LAK predicts that the Zr-Re-Rh compound Zr2ReRh (P4/mmm) (constrained to the Zr2FeRh lattice) (remark: doubtful) has a mean Fermi velocity of 4.918 10⁵ m/s. WC gives the mercury lead sulfide HgPbS2 (P-4m2) a highest zone-centre vibration of the computed cell of 264.8 cm⁻¹. r2SCAN predicts that Rb2PdCdHgCl8 (Cm) has a volume of 27.6 Å³ per atom. MEAM (force field) predicts that L12 PtNi3 (Pm-3m) (-1% biaxial strain in the (110) plane) has a volume of 11.8 Å³ per atom. optB88-vdW gives WCu4Al (Cmmm) an energy of formation of 0.12 eV per atom. PBEsol gives La2SH4 (R-3m) (constrained to the Ac2SH4 lattice) a computed smallest direct gap of 1.828 eV. HSE06 gives the Ti-Ru-Cu compound TiRuCu2 (P4/mmm) a computed band gap of 0.00 eV. rVV10 gives the rhenium titanium molybdenum sulfide ReTiMoS6 (P3m1) a density of states within about 0.2 eV of the Fermi level of 0.463 states/eV per atom, a shear modulus (Hill average) of 26.25 GPa, a Young's modulus (Hill average) of 67.84 GPa, an elastic constant C11 of 149.0 GPa, an elastic constant C12 of 78.98 GPa and an elastic constant C13 of 14.51 GPa.